formula  space group  functional  remark  enthalpy of mixing ΔH_mix from the P-43m end members Cu3VS4 and Li3VS4 [meV per atom]
LiCu2VS4  P-42m, no. 111  PET-OMAD-S (machine-learned potential)  doubtful: the cell and its end members may not have kept one structure  -6.272